Within r²SCAN+rVV10, an unsupported w-ZnO(10-10) film (P6_3mc, 6 cation layers) (bare 2×1 supercell of 34 Å² with 1 Ca substituting for Zn, dopants in the surface cation layer) (remark: this method missed its lab check) is found to have a Ca dopant segregation energy referenced to the mid-film position, negative for favorable segregation of -0.499 eV per Ca.
a free-standing (001) slab of monoclinic (P21/c) ZrO2 with 6 cation layers (2×1 cell, bare faces, 1 calcium in place of zirconium and 1 oxygen vacancy per 54 Å² cell, dopants in the first cation layer from the surface) was studied in r²SCAN on r²SCAN+rVV10 geometries (remark: the same calculation in r2SCAN+rVV10 missed its lab check; the doped film is only metastable with the dopants in the middle), where its Ca dopant segregation energy referenced to the mid-film position, negative for favorable segregation equals -1.669 eV per Ca.